Calculated properties

Task: estimate the r²SCAN0 result for Cd2HgS3SeZn in Pm, #6.
Answer: mixing energy relative to Cd3HgS3Se and Zn3HgS3Se in the Amm2 structure 16.06 meV atom⁻¹